Calculated properties

[PBEsol on HSE06 geometries] gallium mononitride (GaN), Ge_{Ga}–Mn_{Ga}, charge 0, spin 5/2, about C1 symmetry, nucleus: Ga with 4 N at 1.91 to 1.96 Å, 3.18 Å from the atom with the most spin, the higher in isotropic coupling's size of 2 such: ⁶⁹Ga quadrupole coupling constant = -8.65 MHz, site spin magnetisation (Voronoi-cell integration) = 0.011 electrons
[PBEsol on HSE06 geometries] indium gallium zinc oxide (InGaZnO₄) [No. 10], Li_{Zn}–W_{In}, Ga and Zn ordered in rows, charge +1, spin 1/2, on the In site with 6 O at a mean 2.19 Å, about C1 symmetry, nucleus: Ga with 5 O at 1.84 to 2.11 Å, 3.6 Å from the atom with the most spin (remark: sensitive to the k-mesh): ⁶⁹Ga quadrupole coupling constant = 22.6 MHz, site spin magnetisation (Voronoi-cell integration) = 0.002 electrons
[r2SCAN on HSE06 geometries] monoclinic gallia, Li_{Ga}–N_{O}, charge 0, spin 1/2, on the O site with 3 Ga at a mean 1.91 Å and the Ga site with 6 O at a mean 2.00 Å, about C1 symmetry, nucleus: Ga with 4 O at 1.80 to 1.96 Å, 2.78 Å from the atom with the most spin: ⁶⁹Ga quadrupole coupling constant = 43.5 MHz, site spin magnetisation (Voronoi-cell integration) = 0.000 electrons
[DD-PBE0 on HSE06 geometries] HfZrO4 [Pc], Ga on Hf's site next to Y on Zr's site, polar orthorhombic phase, Hf and Zr in alternate (001) planes, charge -1, spin 1/2, about C1 symmetry, nucleus: Ga with 6 O at 1.98 to 2.06 Å, part of the defect, 2.0 Å from the atom with the most spin (remark: this charge is never the stable one): ⁶⁹Ga quadrupole coupling constant = 12.0 MHz, site spin magnetisation (Voronoi-cell integration) = -0.008 electrons